Simulation summary

We ran VASP (RPBE) on the Pt/Co/Ru(0001) surface (T = 200 °C) and found that its lowest energy of exchange with the subsurface layer is 0.45 eV, its ν(M–CO) of atop CO is 429 cm⁻¹, its T_desorption is 169 K and its surface coverage of adsorbed CO is 0.00 ML.

When ordered Ga0.8Al0.2As (Cmc21, no. 36) is calculated with r2SCAN+rVV10, the density is 5.01 g/cc, the signed distance to the hull of all other phases (positive above) is 7 meV per atom and the cohesive energy E_c is 3.58 eV atom⁻¹.